Within SevenNet-l3i5 (machine-learned potential), the Fe-Sn-Al compound Fe5SnAl4 [P4/mmm, No. 123] is found to have a ΔHf of -0.29 eV per atom.
Within DFT-HSE06, RbGeTe2 [I4/mcm, No. 140] (remark: doubtful: it includes the strain energy of another functional's geometry) is found to have a ΔHf of -0.50 eV per atom.